{"compound": "UFeAs2", "space_group": "P4/nmm, tetragonal", "system": "cobalt-for-iron substitution (CoFe), doped with 12.5% cobalt", "method": "DFT (PBEsol)", "unit cell dimension a [Å]": 3.933, "cell parameter along the c axis [Å]": 8.581, "⟨d⟩ from the doped site to its 4 NNs [Å]": 2.383, "volume change per atom [%]": 0.163}
{"compound": "ZrPd6In", "space_group": "P4/mmm, tetragonal", "method": "r2SCAN meta-GGA", "unit cell dimension a [Å]": 4.006, "cell parameter along the c axis [Å]": 8.004}
{"compound": "Fr2MgS2", "space_group": "Ibam", "method": "HSE06 hybrid DFT", "unit cell dimension a [Å]": 7.573, "unit-cell parameter b [Å]": 14.17, "cell parameter along the c axis [Å]": 6.577, "mass density [g cm⁻³]": 5.030, "average nearest-neighbor distance [Å]": 2.933, "average bond length from S to its 2 closest atoms [Å]": 2.482}
{"compound": "ScAlTa2O8", "space_group": "Cmmm, orthorhombic", "method": "HSE06 hybrid DFT", "unit cell dimension a [Å]": 6.461, "unit-cell parameter b [Å]": 6.710, "cell parameter along the c axis [Å]": 6.116, "mass density [g cm⁻³]": 7.037, "average nearest-neighbor distance [Å]": 1.956, "shortest nearest-neighbor distance [Å]": 1.896}
{"compound": "wurtzite-derived MgGeN2", "system": "arsenic-for-nitrogen substitution (AsN) (site 2 of 2), 1 of 16 replaced", "method": "HSE06 hybrid DFT", "unit cell dimension a [Å]": 5.621, "unit-cell parameter b [Å]": 6.689, "cell parameter along the c axis [Å]": 5.233, "⟨d⟩ from the doped site to its 4 NNs [Å]": 2.363, "volume change per atom [%]": 5.113}
{"compound": "Ga7P2Sb5", "space_group": "Cm, monoclinic", "method": "r2SCAN meta-GGA", "unit cell dimension a [Å]": 7.286, "unit-cell parameter b [Å]": 4.207, "cell parameter along the c axis [Å]": 24.17}
{"compound": "Pd8Zn2P", "space_group": "P4/mmm, tetragonal", "method": "r2SCAN meta-GGA", "unit cell dimension a [Å]": 3.881, "cell parameter along the c axis [Å]": 10.71}
{"compound": "In3GaSe4", "space_group": "Cm", "system": "Zn substituting for In (site 3 of 3), 1 in 12", "method": "r2SCAN+D3(BJ)", "unit cell dimension a [Å]": 7.921, "unit-cell parameter b [Å]": 32.81, "cell parameter along the c axis [Å]": 3.951, "⟨d⟩ from the doped site to its 4 NNs [Å]": 2.498, "volume change per atom [%]": -2.056}
{"compound": "ScZrF6", "space_group": "Fm-3m, cubic", "system": "lutetium-for-zirconium substitution (LuZr), 1 of 4 replaced", "method": "r2SCAN meta-GGA", "unit cell dimension a [Å]": 8.277, "⟨d⟩ from the doped site to its 6 NNs [Å]": 2.124, "volume change per atom [%]": 0.655}
{"compound": "Ca2PtPd", "space_group": "P4/mmm, tetragonal", "method": "r2SCAN meta-GGA", "unit cell dimension a [Å]": 4.921, "cell parameter along the c axis [Å]": 3.498}
{"compound": "alpha-P3N5", "space_group": "C2/c, monoclinic", "system": "arsenic-for-phosphorus substitution (AsP) (site 2 of 2), doped with 16.7% arsenic", "method": "HSE06 hybrid DFT", "unit cell dimension a [Å]": 8.220, "unit-cell parameter b [Å]": 5.922, "cell parameter along the c axis [Å]": 9.229, "⟨d⟩ from the doped site to its 4 NNs [Å]": 1.763, "volume change per atom [%]": 2.517}
{"compound": "PdAu4Sn", "space_group": "P-1, triclinic", "method": "r2SCAN meta-GGA", "unit cell dimension a [Å]": 4.185, "unit-cell parameter b [Å]": 5.239, "cell parameter along the c axis [Å]": 5.688, "mass density [g cm⁻³]": 15.68, "average nearest-neighbor distance [Å]": 2.812, "average bond length from Sn to its 12 closest atoms [Å]": 2.945}
{"compound": "Hf2S2TeSe", "space_group": "Imm2, orthorhombic", "method": "r2SCAN meta-GGA", "unit cell dimension a [Å]": 7.602, "unit-cell parameter b [Å]": 7.746, "cell parameter along the c axis [Å]": 10.68, "mass density [g cm⁻³]": 6.630, "average nearest-neighbor distance [Å]": 2.620, "average bond length from Hf to its 6 closest atoms [Å]": 2.664}
{"compound": "PuIr3B2", "space_group": "P6/mmm, hexagonal", "method": "DFT (PBEsol)", "unit cell dimension a [Å]": 5.619, "cell parameter along the c axis [Å]": 2.892}
{"compound": "Y3Sc4N7", "space_group": "R-3m", "method": "r2SCAN meta-GGA", "unit cell dimension a [Å]": 3.304, "cell parameter along the c axis [Å]": 56.68}
{"compound": "AgCl", "space_group": "R3m, rhombohedral", "method": "DFT (PBEsol)", "unit cell dimension a [Å]": 4.178, "cell parameter along the c axis [Å]": 40.47, "mass density [g cm⁻³]": 4.668, "average nearest-neighbor distance [Å]": 2.546, "shortest nearest-neighbor distance [Å]": 2.545, "experiment": "AgCl (cerargyrite, Fm-3m): density = 5.56 g/cm³ (given as specific gravity)"}